Computed values

- orthorhombic O8PbSi2Sn (space group Cmm2, no. 35): PET-MAD-S 1.6 (machine-learned potential) Hill shear modulus 114.0 GPa, VRH Young's modulus 290.1 GPa, Poisson's ratio νH in the Hill approximation 0.273, vL (polycrystal) 7.275 km s⁻¹, transverse elastic wave velocity in the polycrystal 4.066 km s⁻¹, θD^el 620.6 K
- tetragonal IrRh5 (space group P4/mmm, no. 123): GGA-PBEsol formation enthalpy -0.01 eV per atom
- trigonal AsB3N2 (space group P3m1, no. 156), at a pressure of 6 GPa: GFN1-xTB (tight binding) mean atomic volume 8.2 Å³/atom
- monoclinic CdLiNaO2 (space group C2/m, no. 12): MACE-MPA-0 (machine-learned potential) bulk modulus B 52 GPa
- L12 GeNi3 (space group Pm-3m, no. 221), -3% biaxial strain parallel to (111): r2SCAN meta-GGA computed energy gap 0.00 eV
- tetragonal AsCa4OSb (space group I4mm, no. 107): GW (G₀W₀@PBE) computed energy gap 2.25 eV
- ScNi2Al (space group P63/mmc): r2SCAN meta-GGA basal-plane resistivity due to electron-phonon scattering at room temperature 21.45 μΩ-cm, phonon contribution to the c-axis resistivity at room temperature 34.60 μΩ-cm, λ 0.496, average distance an electron travels between collisions at room temperature 4.362 nm
- NaLiAg2Sr2S4 (space group Cm): PET-OMat-S (machine-learned potential) formation enthalpy -1.24 eV per atom
- cubic ordered MgTe0.25Se0.75 (space group P-43m, no. 215): r2SCAN meta-GGA mass density 3.431 g/cm3, mean distance to the closest neighbouring atom 2.611 Å, lattice parameter along the a axis 6.068 Å, mean Te–neighbor distance (4 nearest neighbors) 2.739 Å, mean Se–neighbor distance (4 nearest neighbors) 2.593 Å
- tetragonal BaGaPt (space group P4/nmm, no. 129): HSE06 hybrid DFT average DOS within approximately ±0.2 eV of the Fermi level 0.592 states/eV per atom
- monoclinic HgMg2STe3Zn (space group Cm, no. 8): GGA-PBEsol vL (polycrystal) 3.547 km s⁻¹, transverse elastic wave velocity in the polycrystal 1.737 km s⁻¹, θD^el 188.3 K
- orthorhombic AlCuPt2 (space group Cmmm, no. 65): PET-OMAD-S (machine-learned potential) (remark: without LO-TO splitting) maximum zone-center phonon frequency (no LO-TO splitting) 272 cm^-1
- Ba3Ca2Bi2O2 (space group P-4m2): HSE12s computed energy gap 0.84 eV
- AuAl (space group Pm-3m): DFT-LDA (remark: without LO-TO splitting) maximum zone-center phonon frequency (no LO-TO splitting) 161 cm^-1
- W2Mo2Al3Pt (space group Cmm2): DFT-LDA computed energy gap 0.00 eV
- L12 AgPd3, (001) in-plane biaxial strain of -2.25%, no out-of-plane cell relaxation: MVS average DOS within approximately ±0.2 eV of the Fermi level 0.954 states/eV per atom
- rhombohedral Mo4Re2TaTi (space group R-3m, no. 166): r2SCAN meta-GGA mean atomic volume 15.6 Å³/atom
- Al7PAs4Sb2 (space group R3m): HSE06 hybrid DFT computed energy gap 1.19 eV
- monoclinic F6NO2P (space group C2/m, no. 12): HSE06+D3 (remark: doubtful: two programs disagree under rVV10) mean atomic volume 12.2 Å³/atom
- tetragonal Cd2S4Sn (space group I-42m, no. 121): PET-OMat-S (machine-learned potential) C44 19.01 GPa, Γ-point frequency of the computational cell's topmost phonon branch 330.0 cm^-1, Poisson's ratio νH in the Hill approximation 0.293, vL (polycrystal) 3.195 km s⁻¹, transverse elastic wave velocity in the polycrystal 1.728 km s⁻¹, θD^el 189.6 K
- tetragonal Al5Cu4Ru (space group P4/mmm, no. 123): MACE-MPA-0 (machine-learned potential) Hill shear modulus 54.14 GPa, VRH Young's modulus 143.4 GPa, C11 181.1 GPa, C12 111.4 GPa, C13 113.8 GPa, C33 182.7 GPa
- tetragonal KLiTe2Zn (space group I-4m2, no. 119): r2SCANh computed energy gap 2.54 eV
- Zr2VAl3 (space group R-3m), -1.2% uniaxial strain along [0001]: HSE06 hybrid DFT (remark: doubtful; without LO-TO splitting) maximum zone-center phonon frequency (no LO-TO splitting) 457 cm^-1
- HfTiPd (space group P4/nmm): r2SCAN meta-GGA mass density 10.46 g/cm3, mean distance to the closest neighbouring atom 2.781 Å, lattice parameter along the a axis 3.183 Å, lattice constant c 10.43 Å, ⟨d⟩ from the Pd site to its 13 NNs 2.954 Å